We ran hybrid DFT (HSE06) on AgAlScZn in #216 and found that its enthalpy of formation is -0.33 eV per atom.
When AuPrSi in #186 is calculated with DFT-PBEsol, the enthalpy of formation is -0.80 eV per atom.
We ran DFT (LDA) on MgGa2SnN4 in I-42m and found that its enthalpy of formation is -0.67 eV per atom.
We ran DFT (r2SCAN) on F6NO2Pt in #65 (remark: doubtful: it includes the strain energy of another functional's geometry) and found that its enthalpy of formation is -1.08 eV per atom.